DFT results

Ca₂GeSiSr₂ (No. 74), under biaxial strain of -3% in the (001) plane / MVS / effective mass of electrons: 0.47 mₑ
Ca₂SrTe₃ (No. 164) / HSE06 / calculated band gap Eg: 2.37 eV
AgFePd₂ (No. 123) / WC / average DOS within approximately ±0.2 eV of the Fermi level: 0.722 states/eV per atom / average electron speed at the Fermi level: 4.427 10⁵ m/s / spin polarisation near the Fermi level: -58.12 % / highest spin moment of any atom: 3.004 Bohr magnetons
TiZnIn (P63/mmc) / r2SCAN+D3(BJ)-ATM / calculated band gap Eg: 0.00 eV
Cu₁₂FeIn₃ (No. 123) / PBEsol / volume per atom: 13.1 Å^3/atom
Pd3TiTeSe7 (Cm), on the lattice of Pt3TiTeSe7 / r2SCAN+D3(BJ) / average DOS within approximately ±0.4 eV of the Fermi level: 0.327 states/eV per atom
Sr4AuAg3 (Pmm2), on the lattice of Sr4AuZn3 / r2SCAN / compression modulus: 35 GPa
Mn₃Ni₇PdPt (No. 47), pressure: 3 GPa / WC / calculated band gap Eg: 0.00 eV
Co₃MnPd (No. 44) / SCAN+rVV10 (remark: doubtful: the result may owe much to the strain of another method's geometry) / average DOS within approximately ±0.2 eV of the Fermi level: 0.701 states/eV per atom / spin polarisation near the Fermi level: -51.68 % / highest spin moment of any atom: 3.264 Bohr magnetons
LaAsO3 (R3m) / LDA (remark: doubtful: it relaxed to a cell whose proportions differ from the given one's by over 8%) / total (electronic + ionic) dielectric constant: 8.4
Zr3TiO8 (I-42m), +1.6% biaxial strain in the (001) plane / GW (G0W0 from r2SCAN) / calculated band gap Eg: 5.17 eV
Mg2NiO4 (Cmmm), on the lattice of Mg2PdO4 / r2SCAN (remark: doubtful) / effective mass of electrons: 1.29 mₑ
CsB3S5 (P1) / HSE06 / distance from Cs to its farthest first-shell neighbor: 4.464 Å
Bi3GaS3Te3 (Pm) / HSE06 / calculated band gap Eg: 1.07 eV
9R-zinc(II) sulfide / HSE06 / elastic Debye temperature θD: 356.6 K [experiment: ZnS (cubic, F-43m): Debye temperature 315 K (300 K)]
Ag₂MgTi₄Zn (No. 166) / r2SCAN / magnetization M: 0.35 μB per atom
Hg₂PbTe₄Zn (No. 160) / HSE06 / density: 6.756 g/cm3 / nearest-neighbor distance averaged over all atoms: 2.821 Å / cell length a: 4.570 Å / length of lattice vector c: 48.28 Å / ⟨dNN⟩ (Pb site, 4-fold coordination): 3.146 Å
1T-platinum(IV) selenide / vdW-DF2 / average DOS within approximately ±0.2 eV of the Fermi level: 0.152 states/eV per atom / average electron speed at the Fermi level: 3.338 10⁵ m/s
Cr₄TaW₄ (No. 139), pressure: 9 GPa / PBEsol / average DOS within approximately ±0.2 eV of the Fermi level: 0.550 states/eV per atom
GaPt₉Sc₂ (No. 123) / MACE-MPA-0 (machine-learned potential) / shear modulus (VRH average): 75.92 GPa / modulus of elasticity (Hill average): 202.0 GPa / elastic stiffness coefficient c11: 268.0 GPa / elastic stiffness coefficient c12: 162.5 GPa / elastic stiffness coefficient c13: 164.0 GPa / elastic stiffness coefficient c33: 266.1 GPa
Pb₅Se₄Te (No. 156) / PBEsol / effective mass of electrons: 0.21 mₑ
Ga13P2 (R-3m) / PET-MAD-S 1.6 (machine-learned potential) (remark: without LO-TO splitting) / highest optical phonon frequency at Γ: 465 cm^-1
Mo₃S₄Se₂ (No. 8), +3% biaxial (001) strain at constant perpendicular cell length / PET-OMat-S+D3(BJ) (machine-learned potential) / strain energy per atom: 14.57 meV per atom / average in-plane stress (tensile positive): 4.091 GPa
BaGe₂La (No. 63) / PBEsol / volume per atom: 28.9 Å^3/atom